Simulation summary

Q: What does DFT-PBEsol give for NaLuO₂ (C2/m, #12)?
A: The mass density is 7.53 g/cc.

Q: What does r2SCAN+rVV10 give for the SrCd₂I₆ (101̄0) surface (P3̄1m, #162)?
A: The specific surface energy is 0.18 J/m².